Computed values

With r²SCAN+rVV10, we obtain for Zn3As2 (trizinc diarsenide) (space group P63mc, No. 186) (non-spin-polarized) a formation enthalpy of -0.16 eV per atom. As measured, Zn3As2 (phase not stated) has a formation enthalpy of -32.2 kcal/mol (298 K). With r2SCAN, we obtain for PbMoO4 (space group P2/c) a magnetization M of 0.00 μ_B/atom. With r2SCAN, we obtain for chromium cobalt phosphide (Cr2CoP3) (space group Pnma, No. 62) a modulus of rigidity of 101 GPa and a Young's modulus of 209 GPa. With HSE06, we obtain for CuBe4O5 (space group Imma) a cell volume per atom of 7.4 Å³ per atom. With r²SCAN+U, we obtain for NiFe2O4 (NFO) (space group Imma, No. 74) a density of 5.28 g/cm3. In experiments on NiFe2O4 (Fd-3m), the density is 5.38 g/cm³ (theoretical (fully dense) density). With G0W0 from HSE06 with spin-orbit coupling, we obtain for rhombohedral Bi2Te3 (space group R-3m) a signed inversion gap at the G0W0 level (negative when bands are inverted) of -0.22 eV, an energy margin of the topological classification (G0W0) of 0.22 eV and a lasting inversion energy E_inv at the G_0W_0 level of -0.22 eV. With r²SCAN+rVV10, we obtain for HfRuTaO7 (space group P21/c) a cell volume per atom of 11.3 Å³ per atom. Calculations on a (111) slab of titanium manganese nickel silicide (Ti2MnNiSi2) (space group Pmn21, No. 31) with r²SCAN+rVV10 yield a surface formation energy of 2.63 J/m2. Calculations on KSbSeS (space group P21/m, No. 11) with vdW-DF3-opt2 yield a cell volume per atom of 28.9 Å³ per atom. With r2SCAN, we obtain for lanthanum gallium oxide (La3GaO6) (space group Cmc21, No. 36) a calculated electronic band gap of 4.43 eV. With PBEsol, we obtain for iron nickel silicide (FeNiSi) (space group Pnma, No. 62) a modulus of rigidity of 71 GPa and a Young's modulus of 190 GPa. Calculations on manganese titanium nitride (Mn2Ti3N5) (space group Immm, No. 71) with r2SCAN yield a density of 5.68 g/cm3, an energy relative to competing phases of 22 meV per atom, an atomisation energy per atom of 5.83 eV per atom and a DOS(EF) of 0.36 per eV per atom.